First-principles data

short-circuited Ru(0001)/Hf0.5Zr0.5O2(001)/Ru(0001) capacitor with a polar Pca2_1 film, 8 cation planes thick, ordered alloy, hcp Ru strained to fit the film, abrupt single-domain model, polarization counted from cubic fluorite, at the interface that the polarization points toward | r2SCAN+rVV10 (remark: not checked against measurements; the electrode is strained by up to 5.9%) | surface density of contacts between the film's Hf and the electrode's Ru: 15.1 per nm² | shortest distance from a film hafnium atom to an electrode ruthenium atom: 2.77 Å | mean interfacial bond length between film Hf and electrode Ru: 3.17 Å